Calculated properties

At the DFT (PBEsol) level, nickel rhodium fluoride (NiRhF<sub>6</sub>) (No. 148) shows a D(E) averaged from about 0.2 eV below to about 0.2 eV above E<sub>F</sub> of 0.768 states/eV per atom, a spin polarization near the Fermi level of -59.32 % and a maximum spin magnetic moment on a single atom of 1.744 μB.
According to r2SCAN meta-GGA, strontium calcium gallium arsenide (SrCa<sub>2</sub>Ga<sub>2</sub>As<sub>4</sub>) (No. 12) has a theoretical density of 4.209 g/cc, a mean nearest-neighbour distance of 2.617 Å, an a of 14.11 Å, a b-axis lattice constant of 4.168 Å, a cell parameter along the c axis of 10.71 Å and a cell angle beta (conventional cell) of 130.5 deg.
At the r2SCAN+D3(BJ)-ATM+SOC level, Bi2Te3-type In<sub>2</sub>Te<sub>3</sub> (No. 166) (+1.5% uniaxial strain parallel to [11-20]) shows a D(E) averaged from about 0.2 eV below to about 0.2 eV above E<sub>F</sub> of 0.248 states/eV per atom.
At the DFT (PBEsol) level, Y<sub>4</sub>Se<sub>3</sub>OF<sub>4</sub> (No. 107) shows an electron effective mass m* of 0.32 m_e.
At the r2SCAN+D4+SOC level, Sr<sub>2</sub>Ca<sub>2</sub>SbBiO (No. 107) (-1% uniaxial strain parallel to [001]) shows an E(ε) − E(0) of 0.691 meV per atom and a σ<sub>uniaxial</sub> (tensile > 0) of -0.803 GPa.
According to PET-MAD-S 1.6 (machine-learned potential), lanthanum copper oxide (LaCuO<sub>2</sub>) (No. 194) (+1% (0001) biaxial strain) has a Tr(κ<sub>L</sub>)/3 at room temperature of 11.63 W/m-K, an in-plane (⊥ c) lattice thermal conductivity at room temperature of 10.29 W/m-K, a κ<sub>L</sub> along the c axis at room temperature of 14.31 W/m-K and an average lattice thermal conductivity of the isotopically pure crystal at room temperature of 11.67 W/m-K.
At the SevenNet-l3i5 (machine-learned potential) level, NaKSeO4 (I-4) (remark: without LO-TO splitting) shows a top zone-centre optical mode of 820 cm^-1.
At the TPSS level, AuRhSe2 (R-3m) (remark: doubtful: it includes the strain energy of another functional's geometry) shows a formation energy per atom of -0.20 eV atom⁻¹.